Simulation summary

compound & space group & system & measured & theory & result \\
\hline
NbCs₂I₄F₂ & I4/mmm, tetragonal & - & - & HSE & calculated VBM–CBM gap 2.7 eV \\
Pt8Ag14F & P2/m & (001) surface & - & RPBE & ΔE_O (RPBE) 2.55 eV; OOH adsorption energy (RPBE) 4.39 eV; RPBE adsorption energy difference ΔE_O − ΔE_OOH -1.84 eV \\
SiC & Cmc2₁, orthorhombic & - & SiC (6H, P63mc): density = 3.21 g/cm³; SiC (cubic, F-43m): smallest direct gap = 6.0 eV (300 K) & HSE & calculated minimum vertical gap between the valence and conduction bands 3.34 eV; theoretical density 3.21 g/cm3; decomposition energy (negative if stable) 83 meV/atom \\
Ga₃Cd₄Cu₂LiSe₁₀ & C2, monoclinic & - & - & r²SCAN & net spin moment 0.0 μB/atom \\
SrSO₄ & P2₁/c, monoclinic & - & SrSO4 (celestite, Pnma): density = 3.972 g/cm³ (X-ray density) & r²SCAN & theoretical density 3.82 g/cm3; decomposition energy (negative if stable) -327 meV/atom; cohesive energy 5.11 eV per atom \\
ordered Mg₀.₉₃₇₅Zn₀.₀₆₂₅O & Im3̄m, cubic & - & - & r2SCAN+rVV10 & theoretical density 3.85 g/cm3; decomposition energy (negative if stable) 4 meV/atom; cohesive energy 5.26 eV per atom \\
Hf12C8Sb9 & R-3m & - & - & r²SCAN & enthalpy of formation -0.7 eV per atom \\
Ca4IrGa12 & Im-3m & (100) surface & - & r²SCAN & γ_surf 0.8 J/m^2 \\
Ga6SnO10F2 & C2/m & - & - & rev-vdW-DF2 & enthalpy of formation -2.0 eV per atom \\
BaScSbS & P4/nmm & - & - & r2SCAN+rVV10 & net spin moment 0.0 μB/atom \\
HfPd2Pt6 & P-31m & - & - & r²SCAN & theoretical density 18.53 g/cm3; decomposition energy (negative if stable) 31 meV/atom; cohesive energy 5.92 eV per atom; DOS at E_F 0.96 per eV per atom \\
Cs4Rb8Cu12SbO4(AsO4)7 & R3m & (11-20) surface & - & r²SCAN & γ_surf 0.8 J/m^2 \\
AgThPO & R3̄m, rhombohedral & - & - & r²SCAN & enthalpy of formation -2.0 eV per atom \\
In₇As₅Te₃ & P3m1, trigonal & - & - & HSE & calculated minimum vertical gap between the valence and conduction bands 0.92 eV; calculated E_g^SOC 0.74 eV \\
GeB₃O₆ & Pa3̄, cubic & - & - & r²SCAN & theoretical density 2.49 g/cm3; decomposition energy (negative if stable) 39 meV/atom; cohesive energy 6.23 eV per atom \\
PbTlZr₁₂C₆Te₄ & P6̄, hexagonal & - & - & r²SCAN & theoretical density 7.87 g/cm3; cohesive energy 6.26 eV per atom; DOS at E_F 0.312 per eV per atom \\
Cu-Ga-Al compound CuGaAl & R3̄m, rhombohedral & - & - & r²SCAN & atomic volume 16 Å^3/atom \\
K3Yb(OH)6 & C2/c & - & - & r²SCAN & atomic volume 12 Å^3/atom \\
HgAg₂SiSeS₃ & Cm, monoclinic & hydrogen in an interstitial position & - & r2SCAN, against HSE06's band edges & H⁺ interstitial formation energy at the valence band edge 0.38 eV \\
Ho₃AcO₁₂H₁₂ & P6̄, hexagonal & - & - & r²SCAN & theoretical density 6.03 g/cm3; decomposition energy (negative if stable) 18 meV/atom \\
CuBSe₂ & P2₁/c, monoclinic & hydrogen in an interstitial position & - & the study of a defect (r2SCAN, against HSE06's band edges) & formation energy of the defect with the Fermi level at mid-gap, under growth conditions that favour it 1.00 eV \\
TiC₂O₆ & R3̄, rhombohedral & - & - & r²SCAN & theoretical density 2.65 g/cm3; cohesive energy 6.04 eV per atom \\
lead gold oxide PbAu₂O₄ & I4₁/a, tetragonal & - & - & r²SCAN & net spin moment 0.0 μB/atom \\
zirconium rhodium germanide ZrRhGe & Pnma, orthorhombic & - & - & r²SCAN & net spin moment 0.0 μB/atom \\
MgWN2 & P-6m2 & - & - & HSE & calculated VBM–CBM gap 1.2 eV \\
zirconium nitride Zr₂N & P4/mmm, tetragonal & - & - & r²SCAN & calculated VBM–CBM gap 0.0 eV \\
K-Li compound K₄Li₂₅ & I4̄3m, cubic & - & - & r²SCAN & modulus of elasticity in shear 4 GPa; Young's modulus 11 GPa \\
ScSbO₃ & Pnma, orthorhombic & - & - & r²SCAN & enthalpy of formation -2.5 eV per atom \\
Sc₇SrAs₄S₄ & R3̄m, rhombohedral & - & - & r²SCAN & compression modulus 88 GPa \\
Y-Ir compound Y₈Ir & P3̄m1, trigonal & - & - & r²SCAN & calculated VBM–CBM gap 0.0 eV \\
Sr-La-Al compound Sr₃LaAl₈ & Pmm2, orthorhombic & - & - & r²SCAN & calculated VBM–CBM gap 0.0 eV \\
Pt3Ga2GeSi3 & Pmmn & - & - & r²SCAN & enthalpy of formation -0.5 eV per atom \\